## SrYS2 in P4/nmm
phonons alone in PBEsol, at 300 K results
electronic mean free path ℓ at T = 300 K: 4.4 nm

## cubic Laves phase lanthanum dialuminide in Fd-3m, no. 227
phonons alone in PBEsol, at 300 K results
electronic mean free path ℓ at T = 300 K: 3.8 nm

## Li₄PdH₄ in I4/mmm, no. 139
phonons alone in PBEsol, at 300 K results
electronic mean free path ℓ at T = 300 K: 29.7 nm

## LuAg₄In in F-43m, no. 216
phonons alone in PBEsol, at 300 K results
electronic mean free path ℓ at T = 300 K: 21.4 nm